Simulation summary

GGA-PBEsol predicts that GaV3C (Cmcm, no. 63) (3 GPa) has a volume per atom of 12 Å3/atom.
LDA predicts that CoRhMnGe (F-43m, no. 216) (+1% [111] uniaxial strain) has a calculated energy gap of 0.0 eV.